Simulation summary

formula; case; theory; remark; reaction energy (each species adsorbed separately) [eV]
reaction tmeda* → CH3N(CH2)CH2CH2N(CH3)CH3* + H* on Al-terminated Ni2Al3(10-11); tmeda: tetramethylethylenediamine; optB88-vdW//rev-vdW-DF2; not checked against measurements; -0.59
CHCHCCH* → C2H2* + CHC* on Ir(100); -; optB88-vdW//rev-vdW-DF2; not checked against measurements; -0.25